Computed values

O interstitial defect in the vicinity of the orthorhombic HfO₂(100)/a-SiO₂ interface, 6.2 Å from interface 2 in a-SiO₂, bonded to 2 Si for q = 0 and to 2 Si for q = -2 / HISS (remark: one site in one model; shallow levels aren't counted; its depth differs with its charge) / favored charge state at EF = EV of orthorhombic HfO₂ 0.00 e / favored charge state at EF = EC of orthorhombic HfO₂ -2 e